DFT results

Al2GaInSb4(010) slab (Cm, No. 8), 8.8 Å slab; DFT (PBEsol); electron affinity: 4.09 eV
As4OsRu(110) slab (P2/m, No. 10), 10.6 Å slab; r2SCAN meta-GGA; work function: 4.96 eV